Calculated properties

Within MACE-MPA-0 (machine-learned potential), ordered PbS0.2Te0.8 (R3m) (remark: doubtful: it relaxed to a cell whose proportions differ from the given one's by over 8%) is found to have a formation energy of -0.28 eV per atom. Within B1WC, CdIn2GeO6 (R-3) (same cell size and shape as CdIn2SiO6) is found to have a theoretical band gap of 2.55 eV. LiTiTe2 (P-3m1) was studied in MACE-MPA-0 (machine-learned potential) (remark: without LO-TO splitting), where its highest zone-center phonon equals 284 cm⁻¹. WHfMo2S8 (P-6m2) was studied in GFN1-xTB (tight binding) (remark: doubtful: it relaxed to a cell whose proportions differ from the given one's by over 8%), where its lowest optical phonon at the zone centre (negative if imaginary) equals 13.91 cm⁻¹. Within DFT-PBEsol, Ca4Bi2O (I4/mmm) (+4.5% shear deformation between [100] and [001]) (remark: doubtful: two programs disagree under PBEsol) is found to have a mean electronic relative permittivity of 10.70 and a long-wavelength refractive index (mean over directions) of 3.271. TaCr2 (Fd-3m) (+2% uniaxial strain along [111], other dimensions held) was studied in rev-vdW-DF2, where its density of states within about 0.2 eV of the Fermi level equals 1.046 states/eV per atom. Within SevenNet-l3i5 (machine-learned potential), LaLuCN2O2 (P3m1) is found to have a lowest optical phonon at the zone centre (negative if imaginary) of 88.02 cm⁻¹. Within MACE-MPA-0 (machine-learned potential), Li2Nb2Se3S (P3m1) is found to have a formation energy of -1.12 eV per atom. TlSe-type In0.5Ga0.5Te (under 4 GPa) was studied in vdW-DF3-opt1 (remark: without LO-TO splitting), where its highest zone-center phonon equals 227 cm⁻¹. Hf2Nb2CN3 (Pmmm) was studied in DFT-PBEsol, where its elastic Debye temperature equals 590.7 K. Within DFT-r2SCAN, ZnGaSnBi2Sb (Imm2) is found to have a highest zone-centre vibration of the computed cell of 196.5 cm⁻¹ and an energy of mixing from ZnGaSnSb3 and ZnGaSnBi3 in the Imm2 structure of -3.251 meV/atom. Within DFT (LDA), MgScInS4 (Imma) is found to have an electron effective mass of 0.16 electron masses.